Simulation summary

Within HSEsol, SnNiPd2 [P4/mmm] (remark: doubtful: the average over energy may be far from the value at the Fermi level itself, and can even change the other way) is found to have a density of states within about 0.2 eV of the Fermi energy of 0.322 states/eV per atom. W3Zr2Nb3 [Immm] was studied in PBEsol, where its density of states within about 0.2 eV of the Fermi energy equals 1.080 states/eV per atom. Within HSE06, RhCo4Ga5 [P4/mmm] (+1% uniaxial strain along [001]) is found to have a density of states within about 0.2 eV of the Fermi energy of 0.314 states/eV per atom, a spin polarization near EF of -20.55 % and a highest spin magnetic moment among all atomic sites of 1.216 μ_B. Within PBEsol, TcCs2F6 [P-3m1] (+0.75% shear strain between [1-100] and [0001]) (remark: doubtful: the average over energy may be far from the value at the Fermi level itself, and can even change the other way) is found to have a density of states within about 0.2 eV of the Fermi energy of 1.816 states/eV per atom. Within HSE03, RhCo5Mo2 [Amm2] is found to have a density of states within about 0.2 eV of the Fermi energy of 0.544 states/eV per atom, a spin polarization near EF of 23.86 % and a highest spin magnetic moment among all atomic sites of 1.698 μ_B. Within PBEsol, CuAgNiCo [Pmm2] is found to have a density of states within about 0.2 eV of the Fermi energy of 1.114 states/eV per atom, a Fermi-surface average of vF of 2.492 10⁵ m/s, a spin polarization near EF of -68.70 %, a modulus of rigidity (Hill average) of 57.49 GPa, a Young's modulus E in the Hill approximation of 155.2 GPa and a highest spin magnetic moment among all atomic sites of 1.728 μ_B. Within LDA, Cu4CaAs2 [R-3m] (+2.4% shear strain between [11-20] and [1-100]) is found to have a density of states within about 0.2 eV of the Fermi energy of 0.200 states/eV per atom. Within r²SCAN, Rh2Sr2GeSi [P4mm] (-3% biaxial strain in the (001) plane) is found to have a density of states within about 0.2 eV of the Fermi energy of 0.480 states/eV per atom and a half-trace of the in-plane stress tensor (compression negative) of -4.641 GPa.